Within r2SCAN, Nd2CuScS5 (Cmc21) is found to have a ΔE<sub>f</sub> of -2.00 eV atom⁻¹.
Ag<sub>2</sub>Ge<sub>3</sub>Te<sub>4</sub> (C2/m) was studied in HSE06, where its theoretical E<sub>gap</sub> equals 0.64 eV.
Within r2SCAN, TaRhB<sub>2</sub> (Pnma) is found to have a density of states at the Fermi level with spin-orbit coupling of 0.47 per eV per atom and a cohesive energy including spin-orbit coupling of 6.84 eV atom⁻¹.
Within r2SCAN+rVV10, Sr4P2IBr (R-3m) is found to have a dE_g/dP of -87.4 meV/GPa, a theoretical V(dE_g/dV) of 2.93 eV, a theoretical dE_g^dir/d ln V of 2.82 eV and an inverse volume compressibility of 33.6 GPa.
Within r2SCAN+rVV10, C<sub>20</sub>H<sub>15</sub>N<sub>2</sub>OP (P-1) is found to have an EFG V<sub>zz</sub> (P) of -1.54 ×10²¹ V/m², an EFG asymmetry parameter η at the P site of 0.90, an EFG V<sub>zz</sub> (O) of 8.28 ×10²¹ V/m², an EFG asymmetry parameter η at the O site of 0.07, an O NQCC (absolute value) of 5.13 MHz and a frequency of the uppermost O NQR line of 1.54 MHz.
Within r2SCAN, In<sub>5</sub>Ga<sub>4</sub>Sn<sub>2</sub> (C2/m) is found to have an EFG V<sub>zz</sub> (Sn) of -5.74 ×10²¹ V/m² and an EFG asymmetry parameter η at the Sn site of 0.33.
VRhH (P4/mmm) was studied in r2SCAN, where its reflectance at 450 nm equals 65 %, its reflectance at 550 nm equals 62 %, its reflectance at 633 nm equals 65 % and its reflectance at 650 nm equals 65 %.
Within r2SCAN+rVV10 shifted to the HSE06 gap, VSBr (P21/m) is found to have a refractive index n for 589 nm light polarised almost normal to the a–b plane of 2.42, a refractive index along the b axis at 589 nm of 3.18 and a principal refractive index at 589 nm (3° from a) of 3.85.
Within r2SCAN+U, KNiH<sub>9</sub>C<sub>2</sub>O<sub>10</sub> (P-1) is found to have a Pugh's ductility index (B/G) of 2.07, a longitudinal sound velocity of 5.24 km s⁻¹, a transverse acoustic velocity of 2.84 km s⁻¹, an average elastic wave velocity v<sub>m</sub> of 3.17 km s⁻¹, a Debye temp. of 455 K and a κ<sub>ph</sub>,min of 1.4 W m⁻¹ K⁻¹.
Zr<sub>6</sub>VSb<sub>2</sub> (P-62m) was studied in r2SCAN, where its mean Bader charge on zirconium atoms equals 0.88 e, its mean Bader charge on vanadium atoms equals -1.63 e and its mean Bader charge on antimony atoms equals -1.84 e.
UH8C14O6 (#12) was studied in HSE06, where its theoretical direct gap E<sub>g</sub>^dir equals 2.94 eV, its theoretical E<sub>g</sub>^SOC equals 2.68 eV and its theoretical direct gap E<sub>g</sub>,dir with spin-orbit coupling included equals 2.75 eV.
Pd<sub>3</sub>Cu<sub>7</sub> (C2/m) was studied in r2SCAN, where its average volume of palladium atoms by Bader partitioning equals 15.6 Å^3 and its average volume of copper atoms by Bader partitioning equals 11.3 Å^3.
Tl<sub>3</sub>I<sub>2</sub>Cl (C2/c) was studied in r2SCAN+rVV10, where its EFG V<sub>zz</sub> (I) equals 2.09 ×10²¹ V/m², its EFG asymmetry parameter η at the I site equals 0.68, its I NQCC (absolute value) equals 34.8 MHz, its frequency of the uppermost I NQR line equals 9.70 MHz, its EFG V<sub>zz</sub> (Cl) equals -1.50 ×10²¹ V/m² and its EFG asymmetry parameter η at the Cl site equals 0.38.
Within r2SCAN+rVV10, TlBi3O4Cl2 (Amm2) is found to have an average volume of thallium atoms by Bader partitioning of 25.3 Å^3, an average volume of bismuth atoms by Bader partitioning of 20.1 Å^3, an average volume of oxygen atoms by Bader partitioning of 13.2 Å^3 and an average volume of chlorine atoms by Bader partitioning of 28.4 Å^3.
K<sub>2</sub>NaCrBr<sub>6</sub> (P2<sub>1</sub>/c) was studied in r2SCAN+U+rVV10, where its K 3p electron count per atom (filled states) equals 6.0, its VBM-referenced center of mass of the occupied K 3p partial DOS equals -11.68 eV, its Cr 3d electron count per atom (filled states) equals 4.5, its VBM-referenced center of mass of the occupied Cr 3d partial DOS equals -1.96 eV, its Br 4p electron count per atom (filled states) equals 5.6 and its VBM-referenced center of mass of the occupied Br 4p partial DOS equals -1.21 eV.
Within r2SCAN, Mo2Pd3Pt2 (C2/m) is found to have a Drude plasma energy ħΩ_p of 3.78 eV, an rms electron group velocity at E<sub>F</sub> of 3.54 ×10⁵ m/s, a figure of merit ρ<sub>0λ</sub> of 13.6 ×10⁻¹⁶ Ω m², a smallest principal plasma frequency of 3.65 eV, a highest plasma frequency ω<sub>p</sub> in any direction of 3.86 eV and a ρλ product along the best axis of 12.8 ×10⁻¹⁶ Ω m².
Within r2SCAN, CoRh6Ir (P4/mmm) is found to have an average volume of cobalt atoms by Bader partitioning of 10.3 Å^3, an average volume of rhodium atoms by Bader partitioning of 13.8 Å^3 and an average volume of iridium atoms by Bader partitioning of 15.1 Å^3.
Within r2SCAN+rVV10, La<sub>2</sub>ScZrSb<sub>4</sub> (P2/m) is found to have a real relative permittivity (n² − k²) at 633 nm of 7.8 and an imaginary part of the dielectric function at 633 nm of 15.
SrZn<sub>3</sub>Al<sub>2</sub> (Cmcm) was studied in r2SCAN, where its Al NQCC (absolute value) equals 3.38 MHz and its frequency of the uppermost Al NQR line equals 1.01 MHz.
Sc<sub>4</sub>Ru<sub>3</sub>Ga (R-3m) was studied in r2SCAN, where its imaginary dielectric function ε<sub>2</sub> (interband only) at 3 eV equals 13 and its imaginary dielectric function ε<sub>2</sub> (interband only) at 5 eV equals 11.
Sr<sub>2</sub>SnAsP (P2<sub>1</sub>/m) was studied in r2SCAN+rVV10, where its Sn 5s electron count per atom (filled states) equals 1.5, its VBM-referenced center of mass of the occupied Sn 5s partial DOS equals -7.21 eV, its Sn 5p electron count per atom (filled states) equals 2.6, its As 4s electron count per atom (filled states) equals 1.7, its VBM-referenced center of mass of the occupied As 4s partial DOS equals -10.43 eV and its As 4p electron count per atom (filled states) equals 4.2.
Within r2SCAN+rVV10, Ba<sub>3</sub>MnUS<sub>6</sub> (R-3c) is found to have a Ba 5p electron count per atom (filled states) of 6.0, a VBM-referenced center of mass of the occupied Ba 5p partial DOS of -13.06 eV, a Mn 3d electron count per atom (filled states) of 5.3, a VBM-referenced center of mass of the occupied Mn 3d partial DOS of -2.96 eV, a U 6d electron count per atom (filled states) of 2.5 and a U 5f electron count per atom (filled states) of 2.9.
CsTlPaCl<sub>6</sub> (P-31c) was studied in r2SCAN+rVV10, where its ΔE to next VB (same spin) equals 0.00 eV and its depth of the opposite-spin valence-band top below the VBM equals 2.67 eV.
Within r2SCAN, Y4Ni2Ga5 (P2/m) is found to have an imaginary dielectric function ε<sub>2</sub> (interband only) at 3 eV of 12 and an imaginary dielectric function ε<sub>2</sub> (interband only) at 5 eV of 7.2.